Simulation summary

1. Y3NiZn2Al3 (10-10) surface [No. 189], film thickness 18.0 Å: r²SCAN density of states within about 0.2 eV of the Fermi energy 0.654 states/eV per atom
2. MgV5Ru6 (001) surface [No. 71], film thickness 18.9 Å: r²SCAN density of states within about 0.2 eV of the Fermi energy 0.915 states/eV per atom
3. Nb4NiInC2 (11-20) surface [No. 187], film thickness 7.8 Å: r2SCAN+rVV10 density of states within about 0.2 eV of the Fermi energy 0.510 states/eV per atom
4. MgHf2Ni2, thin (100)-oriented layer, with a thickness of about 7 Å, orientation given in the ordered crystal's own axes: HISS density of states within about 0.2 eV of the Fermi energy 0.478 states/eV per atom